First-principles data

1. Ba2Au2Na2Te3Se (P1): PBEsol (remark: doubtful) directional harmonic mean hole mass ⟨1/mh*⟩⁻¹ 0.806 m₀
2. CaB2GeO6 (R-3): PBEsol (remark: doubtful) directional harmonic mean hole mass ⟨1/mh*⟩⁻¹ 2.979 m₀
3. Zr2HfCa3N6 (C2/m): AM05 directional harmonic mean hole mass ⟨1/mh*⟩⁻¹ 0.394 m₀
4. LuNa3I6 (R3): r2SCAN directional harmonic mean hole mass ⟨1/mh*⟩⁻¹ 0.877 m₀
5. CsRb2InBr2Cl2 (P2/m): vdW-DF-cx (remark: doubtful) directional harmonic mean hole mass ⟨1/mh*⟩⁻¹ 1.999 m₀
6. Ag2SrS2 (P-3m1): HLE16 directional harmonic mean hole mass ⟨1/mh*⟩⁻¹ 0.636 m₀
7. ZnB2O4 (C2/c): LDA directional harmonic mean hole mass ⟨1/mh*⟩⁻¹ 2.172 m₀
8. NbTaGa2O8 (P2): r²SCAN+D3(BJ) (remark: doubtful) directional harmonic mean hole mass ⟨1/mh*⟩⁻¹ 2.131 m₀
9. CuLuO2 (P63/mmc): r²SCAN+D3(BJ)-ATM (remark: doubtful) directional harmonic mean hole mass ⟨1/mh*⟩⁻¹ 4.618 m₀
10. AuSbO2 (P21/m): OFR2 directional harmonic mean hole mass ⟨1/mh*⟩⁻¹ 1.545 m₀
11. NbCoPb (F-43m): WC (remark: doubtful) directional harmonic mean hole mass ⟨1/mh*⟩⁻¹ 1.295 m₀
12. SnGe2N4 (Imma): r2SCAN directional harmonic mean hole mass ⟨1/mh*⟩⁻¹ 0.718 m₀
13. KAgH2 (R3m): r²SCAN+D4 directional harmonic mean hole mass ⟨1/mh*⟩⁻¹ 0.929 m₀
14. ScInSe3 (P21/m): PBEsol directional harmonic mean hole mass ⟨1/mh*⟩⁻¹ 0.361 m₀, modulus of rigidity (Hill average) 13.11 GPa, Young's modulus (Voigt–Reuss–Hill average) 34.33 GPa, Voigt-Reuss-Hill Poisson ratio ν_VRH 0.310, longitudinal acoustic velocity (polycrystalline average) 3.102 km s⁻¹
15. PbLi2GeCl6 (R3): PBEsol directional harmonic mean hole mass ⟨1/mh*⟩⁻¹ 2.788 m₀, modulus of rigidity (Hill average) 8.17 GPa, Young's modulus (Voigt–Reuss–Hill average) 21.44 GPa, elastic stiffness coefficient c11 32.97 GPa, elastic stiffness coefficient c12 18.68 GPa
16. CdMgSeTe (R3m): LDA directional harmonic mean hole mass ⟨1/mh*⟩⁻¹ 0.219 m₀
17. LuAgSeTe (R-3m): r2SCAN directional harmonic mean hole mass ⟨1/mh*⟩⁻¹ 0.723 m₀
18. InYSb2S8 (C2/m): r²SCAN+D3(BJ) (remark: doubtful) directional harmonic mean hole mass ⟨1/mh*⟩⁻¹ 1.438 m₀
19. Sn5SiN8 (Pm): MVS (remark: doubtful) directional harmonic mean hole mass ⟨1/mh*⟩⁻¹ 1.618 m₀
20. SrBaO4 (C2/m): r²SCAN+D3(BJ)-ATM directional harmonic mean hole mass ⟨1/mh*⟩⁻¹ 2.955 m₀
21. Ca3STe2 (I4/mmm): PBEsol directional harmonic mean hole mass ⟨1/mh*⟩⁻¹ 0.315 m₀, modulus of rigidity (Hill average) 28.73 GPa, Young's modulus (Voigt–Reuss–Hill average) 70.88 GPa, elastic stiffness coefficient c11 79.66 GPa, elastic stiffness coefficient c12 35.55 GPa
22. Sn2TiC3 (P63mc): r2SCAN directional harmonic mean hole mass ⟨1/mh*⟩⁻¹ 0.487 m₀
23. YHBrI (R3m): rev-vdW-DF2 directional harmonic mean hole mass ⟨1/mh*⟩⁻¹ 0.944 m₀
24. La3LuS4TeSe (P1): r2SCAN (remark: doubtful) directional harmonic mean hole mass ⟨1/mh*⟩⁻¹ 1.217 m₀
25. Ag2Al2Se3Te (C2): SCAN directional harmonic mean hole mass ⟨1/mh*⟩⁻¹ 0.406 m₀
26. La2Si2O7 (C2/m): r²SCAN+D3(BJ)-ATM (remark: doubtful) directional harmonic mean hole mass ⟨1/mh*⟩⁻¹ 2.309 m₀
27. PtBaH4 (Immm): r2SCAN directional harmonic mean hole mass ⟨1/mh*⟩⁻¹ 0.622 m₀
28. MoRb2F4Br2 (I4/mmm): BEEF-vdW (remark: doubtful) directional harmonic mean hole mass ⟨1/mh*⟩⁻¹ 3.100 m₀
29. CaFr2H4 (I4/mmm): SOGGA directional harmonic mean hole mass ⟨1/mh*⟩⁻¹ 0.744 m₀, modulus of rigidity (Hill average) 11.17 GPa, Young's modulus (Voigt–Reuss–Hill average) 27.46 GPa, elastic stiffness coefficient c11 38.11 GPa, elastic stiffness coefficient c12 8.64 GPa
30. Ca2C3 (C2/m): r²SCAN+SOC directional harmonic mean hole mass ⟨1/mh*⟩⁻¹ 0.892 m₀
31. GaAgTe2O8 (C2/m): PBEsol (remark: doubtful: the gap is so narrow that the bands may be inverted) directional harmonic mean hole mass ⟨1/mh*⟩⁻¹ 3.613 m₀
32. NbAg3S4 (P-43m): r2SCAN directional harmonic mean hole mass ⟨1/mh*⟩⁻¹ 0.772 m₀